Simulation summary

When W2TiMoS8 in P3m1 (+1.6% biaxial strain in the (0001) plane) is calculated with HSE06, the calculated band gap Eg is 0.00 eV.